DFT results

r²SCAN+rVV10 on rev-vdW-DF2 geometries run on one V atom on a free-standing 1H-NbS₂ monolayer with a top-bottom S vacancy pair at the closest possible separation (remark: not checked against measurements; noisy, as this method makes the sheet falsely magnetic) finished: penetration barrier through the sheet from the landing site = 2.40 eV
ωB97M-V/SMD//B3LYP-D4 run on second intermediate in the aqueous cleavage of the Si-O bond of Si(OH)3-OAl(OH)2(H2O) (a cluster model of a silicate of Al) by water (helped by H3PO4), 3 further explicit waters, etchant at 1 mol/L, associative path; at this point: adduct finished: Si-O WBO (bond to leaving group) = 0.45, q_IAO(central Si) = 1.89 e, charge of the departing O atom in the intrinsic atomic orbital basis = -0.85 e
r2SCAN meta-GGA run on single O₂ molecule in an interstitial position in amorphous 1:5 Ga-Zn oxide, next to a cavity, relaxed structure at charge 0: triplet O₂ bound to Zn through one O at 2.49 Å, second O not metal-bound (remark: a learned potential made the glass; not checked against measurements, and a related check on crystals missed; one site in one model) finished: correlation energy U including structural relaxation = 0.08 eV
PBE0-D3(BJ)/SMD//B3LYP-D4 run on the aqueous cleavage of the Si-N bond of Si(NH2)3-NH2 (a cluster model of silicon nitride) by HF2⁻ with NH4⁺, 3 further explicit waters, etchant at 1 mol/L, its parts already together, an alternative to the lowest path found, associative path (remark: this method missed its lab check; ωB97M-V's Si-N barriers are far below those from measured etch rates) finished: Gibbs energy of activation at 25 °C taken as the largest increase from the reactants or any preceding minimum = 30.6 kJ/mol
rev-vdW-DF2 run on elementary step HCHO* → HCO* + H* on the Si-terminated (011) surface of IrSi (axes b < a < c) (remark: not checked against measurements) finished: reaction energy with each species adsorbed separately = 0.12 eV
r²SCAN+rVV10//rev-vdW-DF2 run on solid Zn2(C8H18NO)2(Et)2 (C8H18NO has SMILES CC(CC(C)(C)[O-])N(C)C), 1 formula unit per primitive cell of the P1̄ molecular crystal (remark: the same calculation in rev-vdW-DF2 missed its lab check on differences between like compounds; melting and decomposition are ignored) finished: log₁₀[p_vap(25 °C)/Pa] = -7.0, log₁₀[p_vap(125 °C)/Pa] = -0.7, log₁₀[p_vap(175 °C)/Pa] = 1.4, log₁₀[p_vap(225 °C)/Pa] = 3.0, temperature at which the vapour pressure of the solid reaches 1 Torr = 469 K
r2SCAN meta-GGA run on amorphous indium gallium zinc oxide with an atomic ratio of In:Ga:Zn = 1:2:1, O atom (bonded to 2 In and 1 Ga; 3.44 Å from the defect) at interstitial H (charge -1; as H on metal; nearest metals In at 1.8 Å, In at 2.6 Å, In at 3.2 Å, In at 3.4 Å and Ga at 3.4 Å) (remark: such values missed their lab check; a learned potential made the glass; usually not the lowest form at this charge) finished: ¹⁷O C_Q = 4.22 MHz, asymmetry ηQ of the quadrupole coupling tensor = 0.85
r²SCAN+rVV10 run on HfCl4 adsorbed on GaAs(100)-(2×2), ending in As-S pairs, 0.78 intact molecules per nm² finished: deformation energy of the substrate = 0.05 eV, energy cost of distorting the adsorbate from its free geometry to its adsorbed geometry = 0.38 eV, interaction energy of the deformed adsorbate and surface = -1.32 eV, nonlocal dispersion contribution to the adsorption energy = -0.46 eV, ΔZPE of adsorption = 0.01 eV, maximum harmonic frequency of the adsorbate = 383 1/cm
r²SCAN+rVV10 run on a 6-atom Ni cluster on Si(111), with one CH3 on each top Si atom, lowest form found, unreacted with the surface (remark: this method missed its lab check; may include a change of the surface itself; an atom lies within the surface; a larger cell may hold a lower, longer shape; rests on an intact structure that is metastable against reacting with the surface; the flat form isn't level) finished: ΔE per atom relative to bulk metal = 0.99 eV, E_bind per atom, free-atom reference (positive = stable) = 3.86 eV, dissociation energy into adsorbed 4-atom and 2-atom clusters = 0.74 eV, dissociation energy into adsorbed 3-atom and 3-atom clusters = -2.00 eV
detailed balance with unit sticking on rev-vdW-DF2 run on SiF₃CH₃ on the (110) surface of molybdenum (remark: this method missed its lab check on binding energies) finished: log10 of the desorption rate constant in s⁻¹ at 200 °C = 12.5, log10 of the desorption rate constant in s⁻¹ at 300 °C = 12.9, log10 of the desorption rate constant in s⁻¹ at 400 °C = 13.2
DFT (PBEsol) run on Ruddlesden-Popper Ca3Zr2O7, (001) film at +2% biaxial strain, space group Cmc21, the ideal Ruddlesden-Popper cell's axes a ≤ b, single domain at 0 K and fixed strain (remark: not checked against measurements; the cell is polar, so this may be a frozen ferroelectric's response) finished: average static dielectric constant = 31.5, zero-frequency dielectric constant for E ⊥ film plane = 21.3, static dielectric constant along a = 36.6, static κ along the b axis = 36.6, static relative permittivity along the c axis = 21.3
ωB97M-V/C-PCM//B3LYP-D4 run on aq. reaction producing HF + Si(OH)₂(OSiH₃)₂ from H₂O + SiF(OH)(OSiH₃)₂, 1 molar in pure water, molecules treated as undissociated, explicit solvent omitted (remark: checked against only a few measurements) finished: reaction free energy at 25 °C = 28.4 kJ/mol
HSE06 hybrid DFT run on a Si dangling bond (backed by two C and one N) near the interface of nitrided SiO2 on 4H-SiC(11-20), 0.6 Å into the 4H-SiC from interface 1, total charge +1, reaction: among the atoms of Si-H, a step that forms C-H (remark: one path at one site in one model; a more direct path may be much lower; the end differs between HSE06 and r2SCAN; this method missed its lab check) finished: reverse barrier = 0.17 eV
r²SCAN+rVV10 run on m-phase HfO₂ (P21/c), uncompensated V_O site fraction 1.56%, pseudomorphic to the polar phase's (111) plane biaxially strained by +2%, adopting its own minimum-energy orientation, Hf₃₂O₆₃ cell (remark: not checked against measurements) finished: shortest axis of the pseudocubic unit cell = 4.929 angstrom, median of the three pseudocubic lattice parameters = 5.084 angstrom, maximum pseudocubic lattice parameter = 5.301 angstrom
transition-state theory on r²SCAN+rVV10 run on amorphous Si₂N₂O with surface coverages of 1.7 nm⁻² for NH₂, 3.4 nm⁻² for OH and 3.4 nm⁻² for NH, reaction O-H* + SiHCl3 → O-SiHCl2* + HCl, cell footprint 1.18 nm², gas pressure set to 10 Pa (remark: this method missed its lab check on sticking probabilities; includes a surface proton's move; its edge-sharing tetrahedra may be unusually reactive; one patch of a glass that a learned potential made; the slab has a lower form) finished: Arrhenius activation energy Ea with the adsorbed state as initial state, T = 250 °C = 0.22 eV, log10(A / s⁻¹) for the reaction from the adsorbed state at 250 °C = 12.5, decadic logarithm of the rate coefficient in s⁻¹ for reaction out of the adsorbed state at 250 °C = 10.4
r²SCAN+rVV10 on rescaled r²SCAN geometries run on TiSi₂ [Fddd], H diffusing interstitially, lattice parameters ordered a < b < c (remark: not checked against measurements) finished: migration energy Em within the (001) plane excluding ZPE = 0.39 eV, diffusion barrier in the (001) plane with r2SCAN zero-point correction = 0.37 eV